Simulation summary

When rhombohedral Ba2SrFeN3 (R-3) is calculated with r2SCAN, the volume is 21.4 Å^3/atom.